Calculated properties

Compound, Space group, Case, Functional, Remark, Result
Ta5C2N3, Cm, "Zr_Ta (site 5 of 5), 1 in 15", DFT (r2SCAN), -, density of states within about 0.4 eV of the Fermi level 0.459 states/eV per atom
Mg5PbGe6O18, P1, middle pair, DFT-LDA, doubtful: it includes the strain energy of another functional's geometry, interaction energy of the pair (negative for attraction) -1.036 eV
KAuCdS2, P2/c, "(010) slab, 10.7 Å film", HISS, -, theoretical smallest direct gap 3.668 eV
Ga6NP3As2, Pm, "Ga_As^{0} (site 1 of 2), 24-atom cell, from the pure elements", MS1, doubtful: it includes the strain energy of another functional's geometry, formation energy 1.81 eV
4Hb-TaSe2, P63/mmc, "Ni substituting for Ta (site 2 of 2), 1 in 12", r2SCAN+rVV10, "doubtful: the cells may be in different spin or electronic states, so their differences needn't come from the stated change", substitution energy 2.73 eV
TiWSi, Pnma, "(001) slab, 8.0 Å film", DFT-LDA, -, work function 4.44 eV
Mg2Rh2Zn, P4/mbm, "Mg_i^{0}, 40-atom cell, from the pure elements", OFR2, doubtful: it includes the strain energy of another functional's geometry, formation energy -0.29 eV
SrCuBi, Cmcm, -, DFT (PBEsol), -, volume 26.7 Å³ per atom
LaRh2P2, P4/nmm, "V_Rh^{0} (5-fold site), 40-atom cell", DFT (r2SCAN), -, mean outward shift of the defect site's first shell of neighbours 0.043 Å; largest shift of a host atom 0.166 Å
MnPbTeO6, P312, "(11-20) slab, 10.2 Å film", HISS, not the ground state, net magnetic moment 0.33 μB per atom
ordered In0.2Ga0.8P, R3m, -, MACE-MPA-0+D3(BJ) (machine-learned potential), -, bulk modulus 80 GPa
Mg3Pb5S7Se, Cm, "Cl_S (site 7 of 7), 1 in 21", r2SCAN+rVV10, doubtful, net spin moment of the cell 0.000 μB; largest spin moment on one atom 0.000 μB